Computed values

Compound  Space group  Case  Method  Remark  Result
(2×1)-reconstructed Si(100) surface with each dimer atom capped by one Cl  -  surface Si atom (bonded to 4 Si; 3.2 Å below the surface's top heavy atom; one of 8 alike)  HSE06 ΔSCF on r²SCAN+rVV10 geometries  -  EB(Si 2p3/2) (E_vac = 0, calibrated to one experimental line) 105.00 eV; ΔBE(Si 2p3/2) vs. the substrate peak -0.07 eV
the gas-phase ion-pair formation e⁻ + ZnH(SMe) → ZnH⁺ + SMe⁻ + e⁻  -  -  PBE0-D3(BJ)//ωB97X-D3(BJ)  not checked against measurements  thermochemical threshold at 0 K 9.50 eV
RuAl(110) (clean surface)  -  O atom (bonded to H and C, and to Ru of the surface) of intact adsorbed MeOH, coverage 1.00 per nm²  PBEsol ΔSCF on r²SCAN+rVV10 geometries  not checked against measurements  core-level O 1s binding-energy shift (relative to O bonded to H and C in gaseous MeOH, after adding the adsorbate-free surface's work function) -1.00 eV
O at the symmetric Σ9 (221)[1-10] tilt GB in Rh (fcc)  -  interstitial, 4.62 solute atoms per nm²  PBEsol + Landauer transport  the same calculation in r2SCAN missed its lab check on pure metals' clean boundaries; the solute changed the boundary's structure; may not be converged  ΔγGB (specific resistance change from the clean GB) 0.138 fΩ m²; RA product 0.545 fΩ m²; mean electron reflectance 55.0 %; area-normalised Landauer conductance, G/A 1.009 ×10¹⁵ S/m²
TiAl (titanium aluminide)  No. 123  sulfur trapped by the aluminum vacancy, S next to 8 Ti and 4 Al  r²SCAN+rVV10 on rescaled r²SCAN geometries  not checked against measurements; run without spin, though r2SCAN would give the crystal moments  binding energy Eb between the vacancy and the S interstitial (zero-point vibrations omitted, positive if binding is favourable) 3.33 eV; trapping energy of interstitial sulfur at the vacancy (positive if trapping is favourable, including r2SCAN zero-point energy) 3.38 eV
RuSi (ruthenium monosilicide)  No. 221  boron trapped by the silicon vacancy, B next to 4 Ru and 1 Si, including the vacancy's formation, B taken from B2H6 with release of H2, removed Si referred to the pure element  RPBE on rescaled r²SCAN geometries  not checked against measurements  heat of solution without zero-point correction 1.75 eV; solution energy with zero-point vibrational energy (ZPVE) evaluated at the r2SCAN level 1.41 eV
the gas-phase reaction ScEtCl2 → ScCl2 + Et  -  -  a collision-limit estimate on ωB97M-V//PBE0-D3(BJ)  not checked against measurements  upper-limit estimate of log10(k∞ / s⁻¹) at T = 200 °C -11.1; upper-limit estimate of log10(k∞ / s⁻¹) at T = 300 °C -5.8; upper-limit estimate of log10(k∞ / s⁻¹) at T = 400 °C -2.1
β-Ga2O3  C2/m  Ge on Ga's site, charge +1, on the Ga site with 4 O at 1.84 to 1.87 Å  r2SCAN  such values missed their lab check  initial-state O 1s BE shift vs. pristine bulk (one atom at 1.8 Å from the defect center, lower-valued of 2 distinct environments there) 0.82 eV; initial-state ΔEB(O 1s) w.r.t. perfect crystal (avg. of 3 atoms at r = 1.8 Å from defect center, higher-valued of 2 site types at this r) 1.07 eV; O 1s BE(defective) − BE(pristine), initial state only, 2-atom mean for the lower-valued of 2 kinds of site at 3.3 Å from the defect centre 0.29 eV; initial-state O 1s core-level shift (CLS, binding-energy scale) from pristine bulk for one atom in the shell 3.3 Å from the defect center, higher in value of the shell's 2 site classes 0.35 eV; initial-state O 1s BE shift vs. pristine bulk (one atom, 3.4 Å from defect center) 0.33 eV
NiAl(110) (clean surface)  -  F atom (in F3S; bonded to S; one of 3 alike) of reacted SF6 (split into F3S (on Ni) and 3 × F (on Al)), coverage 1.08 per nm²  r²SCAN ΔSCF on r²SCAN+rVV10 geometries  its lab check passed, but had no case like this; other products may be lower  F 1s binding energy (referenced to the Fermi level, calibrated to one measured line) 686.30 eV
tetragonal P4mm PbTiO3(001) slab between two TiN(001) contacts held at the same potential  -  16 cation planes thick, ending in TiO2 below and PbO above, rock-salt TiN strained to fit the film, abrupt single-domain model  RPBE on r²SCAN+rVV10 geometries  not checked against measurements; the electrode is strained by up to 8.1%; sensitive to the k-mesh; carriers spilled into the film in r2SCAN+rVV10, so barriers and fields reflect a pinned band edge, not the interface; such voltages were far off in lab checks, mostly with the wrong sign  built-in voltage Vbi (top minus bottom electron barrier, D = 0) 0.02 V
AlN(0001) surface terminated by NH2 on three quarters of the top Al and by NH3 on the remaining quarter  -  reaction Ru(tmm)(CO)3 → Ru(tmm)(CO)2* + CO (Ru(tmm)(CO)3 = tricarbonyl(trimethylenemethane)ruthenium), 1.00 nm² cell, gas at 10 Pa  transition-state theory on HSE06-D3(BJ)//r²SCAN+rVV10  r2SCAN+rVV10 missed its lab check on sticking probabilities; the polar slab has an unscreened field; the saddle may be that of another motion  activation energy for reaction out of the adsorbed state from the Arrhenius equation at 250 °C 1.89 eV; base-10 logarithm of the unimolecular rate constant from the adsorbed state in s⁻¹ at 250 °C -4.9; log10 of the back-reaction rate constant in s⁻¹ at 250 °C 3.3; base-10 logarithm of the reactive sticking coefficient, 250 °C -17.8
4H-SiC  P63mc  interstitial Si, 4H polytype, charge -1, spin 1/2, about C1 symmetry  r²SCAN on HSE06 geometries  this charge is never the stable one  combined contribution of all carbon atoms to the net spin magnetisation 0.34 electrons; combined contribution of all silicon atoms to the net spin magnetisation 0.66 electrons
the gas-phase ion-pair formation e⁻ + BH2Et → BHEt⁺ + H⁻ + e⁻  -  -  PBE0-D3(BJ)//ωB97X-D3(BJ)  not checked against measurements  thermochemical threshold at 0 K 10.60 eV
hydroxylated monoclinic ZrO2(-111), with 4.5 bridging OH per nm²  -  reaction Mo(C6H6)2 → Mo(C6H6)* + C6H6, 1.33 nm² cell  r²SCAN+rVV10  not checked against measurements; a structure isn't fully relaxed  reaction energy to the fully separated products, referenced to the separated reactants -0.15 eV
an isolated pair of neutral Ca and Sb atoms  -  lowest electronic state found, relative to the separate atoms  scalar-relativistic PBE0  not checked against measurements  E_int at R = 0.25 Å 10495.0 eV; E_int at R = 0.3 Å 6880.6 eV; E_int at R = 0.35 Å 4639.9 eV; E_int at R = 0.4 Å 3259.5 eV; E_int at R = 0.45 Å 2368.9 eV; E_int at R = 0.5 Å 1774.1 eV
formation of surface-bound Al(acac) and one Cl adatom from Al(acac)Cl adsorbed on the Al/Sc-terminated (111) facet of Al3Sc  -  acac: acetylacetonate  harmonic transition-state theory on rev-vdW-DF2  this method missed its lab check on barriers; an earlier saddle may be higher  log10(k1/s⁻¹), forward step, T = 200 °C 9.5; log10(k1/s⁻¹), forward step, T = 300 °C 10.1; log10(k1/s⁻¹), forward step, T = 400 °C 10.6; log10 of the reverse rate constant in s⁻¹ at 300 °C, per site at unit coverages 10.7
monoclinic hafnium oxide  No. 14  Rh at the Hf position, net spin 3 μB at charge +2 and 2 μB at charge +1  r2SCAN  the same atoms are lower as another defect; the spin is unsure; one charge would lose its carrier to a band; the host also self-traps holes; such energies were too low in their lab check  vertical valence-band-to-defect transition energy, initial charge +2 0.42 eV
Mo((CH3)3CN)2(N(CH3)2)2 adsorbed on Si-terminated Mo3Si(110)  -  -  optB88-vdW//rev-vdW-DF2  the same calculation in rev-vdW-DF2 missed its lab check on binding energies  ΔG_ads (harmonic approximation, 200 °C, 10 Pa) -1.18 eV; ΔG_ads (harmonic approximation, 300 °C, 10 Pa) -0.77 eV; ΔG_ads (harmonic approximation, 400 °C, 10 Pa) -0.37 eV
Ge(100)-(2×1), with one H on each dimer atom  -  ordered monolayer of the alkyne C14H26 (Ge-H* + R-C≡CH → Ge-CH=CHR*, R = dodecyl), 3.13 molecules per nm², 1 per cell  r²SCAN+rVV10 on rev-vdW-DF2 geometries  not checked against measurements  SAM formation energy per molecule vs the unfunctionalized surface and gas-phase precursor (negative if exothermic) -2.98 eV
monoclinic (P21/c) Hf0.5Zr0.5O2 with Al on 6.25% of the cation sites and W on 3.12% of the cation sites  -  stress-free, one quasi-random Zr15Hf14Al2WO64 cell  PBEsol  not checked against measurements  shortest axis of the pseudocubic unit cell 5.088 Å; second-longest pseudocubic lattice parameter 5.145 Å; longest pseudocubic lattice parameter 5.291 Å
gaseous C2F5CH=CH2  -  name: 3,3,4,4,4-pentafluoro-1-butene  r²SCAN-D4//ωB97X-D3(BJ)  this method's mean absolute error is over its lab check's limit  vertical ionization potential 11.01 eV
amorphous In-Ga-Zn oxide (In:Ga:Zn = 5:1:3)  -  O atom (bonded to 1 In, 1 Ga and 1 Zn; to 1 In, 1 Ga and 2 Zn without the defect; 2.99 Å from the defect) at interstitial H (charge -1; as a hydroxyl; nearest metals Zn at 2.4 Å, Zn at 2.5 Å, In at 2.5 Å, In at 2.9 Å and In at 3.3 Å)  HSE06 on r²SCAN geometries  such values missed their lab check; a learned potential made the glass; it may ionize in a larger cell; metals trap two of the electrons, and in HSE06 such forms are almost never as stable as charge +1; includes a lasting rearrangement of the glass  nuclear quadrupole coupling constant C_Q of ¹⁷O 6.16 MHz
the Σ73 (11 -3 4)[11-2] symmetric tilt grain boundary in bcc W  -  -  LAK + Landauer transport  the same calculation in r2SCAN missed its lab check  RA product 1.73 fΩ m²; mean electron reflectance 56.5 %; area-normalised Landauer conductance, G/A 0.3276 ×10¹⁵ S/m²
Al in place of one Rh atom 0.2 Å below the Al/Rh-terminated RhAl(110) surface  -  -  rev-vdW-DF2  this method missed its lab check on pure metals; reference state: run without spin, though it may be magnetic  segregation energy E_seg with respect to the same type of site at a depth of 4.3 Å (negative if this site is favoured) -1.65 eV